the FeMnTe₂ (101̄0) surface (#164) (t_film = 7.2 Å) was studied in DFT (PBE), where its surface energy γ equals 0.53 J/m^2.
A neutral C vacancy (site 2 of 4) in SnSi3C4 (P3m1) (32-atom cell) was studied in r2SCAN meta-GGA (remark: doubtful: the moment doesn't fit the electron count, so bands are partly filled on this k-mesh), where its computed largest energy gap near the Fermi level equals 0.384 eV and its computed E_gap (HOMO-LUMO) equals 0.000 eV.